Simulation summary

PBEsol predicts that Li2BeGeSe4 [I-4, tetragonal] has an atomic volume of 21.4 Å³/atom.

PBEsol predicts that CuAg3Cd2I8 [C2, monoclinic] has an atomic volume of 35.1 Å³/atom.

r²SCAN predicts that YScCr2O8 [I-4m2, tetragonal] has an atomic volume of 12.4 Å³/atom.

PBEsol predicts that Zr3MoZn2 [Cmmm, orthorhombic] has an atomic volume of 18.0 Å³/atom.

PBEsol predicts that Sr4CuAg3Zn2 [Cm, monoclinic] has an atomic volume of 25.5 Å³/atom.

HSE06 gives GaAl4N5 [I-4] an atomic volume of 10.6 Å³/atom.

MACE-MPA-0 (machine-learned potential) predicts that Ru3CoNiAl5 [P4mm, tetragonal] has an atomic volume of 12.9 Å³/atom.

MACE-MPA-0 (machine-learned potential) gives MnSnPb [Ima2, orthorhombic] an atomic volume of 22.6 Å³/atom.